DFT results

We ran HSE06 on r2SCAN geometries on an additional copper atom in the amorphous LaAlO$_{3}$ matrix (Fermi level at the middle of the band gap) (remark: not checked against measurements; a learned potential made the glass) and found that its q of the most stable charge state is 1 e.
When the reaction [C6H5N]H* + HfCl4 → [C6H5N]HfCl3* + HCl at a full inhibitor layer of aniline (bound by aniline + OH* → C6H6N* + H2O; 3.6 per nm²) on wurtzite CoO(0001) with 5.7 bridging OH per nm² (a model of cobalt's native oxide) (1.40 nm² cell, gas at 10 Pa) is calculated with transition-state theory on optB88-vdW//r2SCAN+rVV10 (remark: not checked against measurements; from a constrained structure, not a true saddle; the products lie above the transition state; this method nearly closes the oxide's gap; with estimated vibrations), the decadic logarithm of the rate coefficient in s⁻¹ for reaction out of the adsorbed state at 250 °C is -21.7.
We ran r2SCAN+rVV10 on Zn/Hf co-substituted wurtzite AlN with cation-site fractions of 8.33% Zn and 8.33% Hf ((0001)-oriented film at 0% biaxial strain, single Al$_{40}$Zn$_{4}$Hf$_{4}$N$_{48}$ special quasirandom structure) (remark: not checked against measurements) and found that its v$_{L}$ along c at constant D is 9.02 km s⁻¹.
When [Co(OH)$_{2}$(H$_{2}$O)$_{4}$]⁺ + H⁺ + e⁻ = [Co(OH)(H$_{2}$O)$_{5}$]⁺ (aqueous) is calculated with LC-ωPBE-D3(BJ)/SMD//B3LYP-D4 with no outer waters (remark: the same calculation in ωB97M-V/SMD missed its lab check; the method's mean absolute error on like measurements is 0.44 V), the standard reduction potential vs. SHE is 1.91 V.
When an oxygen monovacancy in rutile TiO$_{2}$ (charge +1, spin 1/2, about Cs symmetry, nucleus: Ti with 6 O at 1.99 to 2.05 Å, with the most spin) is calculated with DD-PBE0 on HSE06 geometries (remark: not checked against measurements; the defect's images may have set the spin's place; its structure isn't quite that of the measured centre), the quadrupole coupling constant eQV_zz/h for titanium-47 is 26.9 MHz.
When the Ar–La pair (neutral atoms, isolated) (lowest-energy state found, μ > 0 for La(δ+) polarity) is calculated with scalar-relativistic r2SCAN, the dipole moment at a separation of 0.6 Å is -0.94 D, the dipole moment at a separation of 0.7 Å is -0.37 D, the dipole moment at a separation of 0.8 Å is 1.02 D, the dipole moment at a separation of 0.9 Å is 1.65 D, the dipole moment at a separation of 1 Å is 3.01 D and the dipole moment at a separation of 1.1 Å is 3.77 D.
We ran PBE0-D3(BJ)/SMD//B3LYP-D4 on the aqueous cleavage of the Si-O bond of Si(CH3)(OH)2-OSiH3 (a cluster model of a low-k organosilicate) by HF with H3PO4 (3 further explicit waters, etchant at 1 mol/L, its parts already together, associative path) (remark: this method missed its lab check; the change with temperature is unreliable) and found that its per-bond log10 TST rate (rate in s⁻¹) for 1 M preassociated etchant at T = 80 °C is 1.3 and its per-bond log10 TST rate (rate in s⁻¹) for 1 M preassociated etchant at T = 160 °C is 1.4.
We ran r2SCAN+rVV10 with PBEsol's Born charges and ε∞ on the Ruddlesden-Popper phase Sr$_{2}$TiO$_{4}$ (coherent (001) film at -2% biaxial strain, one I4/mmm domain, ideal R-P cell axes chosen so that a ≤ b, 0 K, strain held constant) (remark: this method missed its lab check) and found that its ⟨ε$_{s}$⟩ is 35.2, its through-thickness static relative permittivity is 21.9, its static dielectric tensor component ε$_{aa}$ is 41.8, its static permittivity ε$_{b}$ is 41.8 and its zero-frequency relative permittivity for E ∥ c is 21.9.